TlScK2I6 (R3), Se replacing I (site 2 of 2), sublattice concentration 1/24 by hybrid DFT (HSE06) => lattice parameter a 8.509 angstrom, unit-cell edge length c 21.86 angstrom, avg. dopant–NN distance 2.621 angstrom, ΔV_atom/V_atom -0.903 %
Ir2TaTi(110) slab (P4/mmm), d_slab = 8.2 Å by hybrid DFT (HSE06) (remark: doubtful: it includes the strain energy of another functional's geometry) => surface energy 2.92 J m⁻²
Au2PtBa6P (R3), neutral Au vacancy (site 2 of 2), 40-atom host supercell, chemical potentials taken from the elemental phases by DFT (PBEsol) => energy of formation 1.05 eV
Mo3Ta5(110) slab (P4/mmm), d_slab = 6.8 Å by DFT (PBEsol) => electronic density of states near the Fermi level (within about 0.2 eV) 0.950 states/eV per atom
YAsTe (P4/nmm), neutral As on the Te site, 48 atoms/cell by r2SCAN+SOC (remark: doubtful: the cells may differ in a second way, such as a distortion that only some of them made, so their differences needn't come from the stated change) => electronic density of states near the Fermi level (within about 0.4 eV) 0.276 states/eV per atom
CaMo6Se8 (R-3), I substituting for Se (next to 1 Ca and 3 Mo), 1 in 16 by BLYP => electronic density of states near the Fermi level (within about 0.4 eV) 0.381 states/eV per atom
AlTi4 (C2/c), Sn replacing Al, sublattice concentration 1/6 by DFT (r2SCAN) (remark: doubtful: the average over energy may be far from the value at the Fermi level itself, and can even change the other way) => electronic density of states near the Fermi level (within about 0.4 eV) 1.180 states/eV per atom
In5Ir (I4/mcm), neutral Ir vacancy, Ir-rich case, periodic cell with 24 atoms by DFT (PBEsol) (remark: doubtful) => energy of formation 1.10 eV
ScVSb, (001) film, about 13 Å thick (on the ordered crystal's own axes), with Zr for the outermost Sc by AM05 => electronic density of states near the Fermi level (within about 0.2 eV) 0.848 states/eV per atom, spin polarization near the Fermi level 2.39 %, maximum atom-resolved spin moment 0.326 Bohr magnetons
PbFCl-type TbOCl(100) slab, d_slab = 3.9 Å by N12-SX => calculated energy band gap 5.54 eV
WHfSi (Pnma), Ni replacing W, sublattice concentration 1/8 by DFT (r2SCAN) => ΔE_sub 0.33 eV
Zn2Hg2CdTe5(010) slab (R3m), d_slab = 4.5 Å by DFT (PBEsol) => EA 3.46 eV
VB3 (C2/m), neutral B vacancy (3-fold site), 24 atoms/cell by DFT (r2SCAN) => electronic density of states near the Fermi level (within about 0.4 eV) 0.266 states/eV per atom
FeCo4Ni8 (C2/m) by DFT (PBEsol) => electronic density of states near the Fermi level (within about 0.4 eV) 1.140 states/eV per atom, spin polarization near the Fermi level -62.22 %, maximum atom-resolved spin moment 2.643 Bohr magnetons
Sn6InNi4(100) slab (I-42m), d_slab = 10.1 Å by PET-OMat-S (machine-learned potential) => surface energy 0.73 J m⁻²
Mg2Hg3CdO6 (P1) by HSE12 => calculated energy band gap 1.53 eV
SrTeO4(001) slab (C2/c), d_slab = 8.2 Å by N12 => VBM depth below vacuum 5.58 eV
NbCoAl5 (P4/mmm), neutral Nb-on-Co antisite, 28-atom cell, from the pure elements by DFT (r2SCAN) => energy of formation 3.48 eV
K2HF (R-3m) by HISS => average electron effective mass 0.57 m_0
Fe2LiKCs4F12 (R-3m), Ti replacing Fe, sublattice concentration 1/4 by DFT (PBEsol) => ΔE_sub -5.30 eV
Ni3Ir8 (C2/m) by DFT (r2SCAN) => lattice parameter a 8.449 angstrom, b lattice parameter 3.738 angstrom, unit-cell edge length c 9.622 angstrom, density 19.36 g cm⁻³, mean nearest-neighbour distance 2.641 angstrom, conventional unit cell angle β 104.6 deg
4Hb-TaS2 (P63/mmc) by rMS-RPBEl => electronic density of states near the Fermi level (within about 0.4 eV) 0.502 states/eV per atom
Ta3MnIr4 (Cmmm) by OFR2 => electronic density of states near the Fermi level (within about 0.4 eV) 0.591 states/eV per atom, spin polarization near the Fermi level 2.59 %, maximum atom-resolved spin moment 2.292 Bohr magnetons
Ta2FeO6 (C2/m) by MACE-MPA-0 (machine-learned potential) => K0 104 GPa
Sn2Ti2ZrS10 (C2/m) by HSE06+D3(BJ) => calculated minimum direct band gap 1.543 eV, hole eff. mass (directional harmonic avg.) 0.839 m_0
SnGeSi10 (P3m1), Al replacing Si (site 9 of 10), sublattice concentration 1/40 by DFT (PBEsol) (remark: doubtful) => ΔE_sub 0.36 eV
Mg2Ag3In (P-3m1), (10-10) surface, 8.1 Å film by vdW-DF-cx (remark: doubtful: it includes the strain energy of another functional's geometry) => surface energy 1.13 J m⁻²
Fe(11-20) slab (P6/mmm), d_slab = 9.5 Å by MGGAC (remark: doubtful) => work function φ 5.15 eV [experimental value: Fe (Im-3m): work function = 4.7 eV (approximate)]
SnFe3(111) slab (Pm-3m), d_slab = 6.5 Å by TM => calculated energy band gap 0.00 eV
PdTe (R3m), Bi substituting for Te, 16.7% Bi by DFT (PBEsol) => electronic density of states near the Fermi level (within about 0.4 eV) 0.391 states/eV per atom
MoTi2(001) slab (I4/mmm), d_slab = 4.7 Å by DFT (r2SCAN) => surface energy 1.53 J m⁻²
Bi2SrO6(11-20) slab (P-31m), d_slab = 8.4 Å by DFT (PBEsol) => calculated minimum direct band gap 0.733 eV